Crystal & Symmetry & System & Method & Substitution energy [eV] \\
\hline
ordered Sn0.5Si0.5C & P3m1, #156 & Sn-site Bi (BiSn) (site 1 of 3), 1 in 9 & PBEsol & 2.7 \\